Computed values

With r²SCAN, we obtain for TiPdSn (P63/mmc) an average atomic basin volume of titanium from Bader analysis of 11.9 Å3, an average atomic basin volume of palladium from Bader analysis of 20.5 Å3 and an average atomic basin volume of tin from Bader analysis of 20.7 Å3.
Calculations on SrMg2IrGa (P4/mmm) with r²SCAN yield an average volume per atom of 24 Å³/atom.
Calculations on Ag3TaBr2Cl6 (C2/m) with r²SCAN+rVV10 yield an average atomic basin volume of silver from Bader analysis of 20.9 Å3, an average atomic basin volume of tantalum from Bader analysis of 10.9 Å3, an average atomic basin volume of bromine from Bader analysis of 34.4 Å3 and an average atomic basin volume of chlorine from Bader analysis of 27.1 Å3.
With r²SCAN, we obtain for TiPtZn2 (P21/m, no. 11) a CIELAB lightness of 78, a CIELAB a* of 2, a b* coordinate in CIELAB colour space of 10 and a metric chroma C*ab of 10.
With r²SCAN, we obtain for Ca8Rh3Au2 (Cmmm) a computed band gap in the presence of spin-orbit coupling of 0.00 eV.
Calculations on NaPbVO4 (P21/m, no. 11) with r²SCAN+rVV10 yield a V–O nearest-neighbor distance of 1.69 angstrom, a Pb–O nearest-neighbor distance of 2.31 angstrom and a Na–O nearest-neighbor distance of 2.35 angstrom.
With HSE, we obtain for Y2BiPuO8 (Cmmm, no. 65) a computed smallest direct band-gap energy Eg,dir of 0.99 eV.
With r²SCAN+rVV10, we obtain for RbKGeTeSe2 (C2/m, no. 12) a computed smallest same-k valence-to-conduction gap with SOC of 0.84 eV.
With HSE, we obtain for Fe2SnI8 (C2/m, no. 12) a maximum absolute local magnetic moment on Fe (atomic-sphere integration) of 3.85 Bohr magnetons and a maximum absolute local magnetic moment on I (atomic-sphere integration) of 0.15 Bohr magnetons.
Calculations on Sr2CaPd2 (Immm, no. 71) with r²SCAN yield a plasma energy ħω_p of 3.38 eV, a root-mean-square Fermi velocity of 5.49 ×10⁵ m/s, an interconnect figure of merit ρλ of 24.3 ×10⁻¹⁶ Ω m², a lowest free-carrier plasma energy of 2.94 eV, a largest principal value of ωp of 3.86 eV and a product of resistivity and electron mean free path along the most favourable axis of 18.3 ×10⁻¹⁶ Ω m².
Calculations on Ba3Tl4Sb4 (Immm, no. 71) with r²SCAN+rVV10 yield a CIELAB lightness of 76, a CIELAB a* of 2, a b* coordinate in CIELAB colour space of 0.00 and a metric chroma C*ab of 2.
Calculations on YAu2Zn4 (Cmmm) with r²SCAN yield an yttrium 4d density of states at the Fermi energy per eV per yttrium atom of 0.72, a gold 5d density of states at the Fermi energy per eV per gold atom of 0.063 and a zinc 3d density of states at the Fermi energy per eV per zinc atom of 0.006.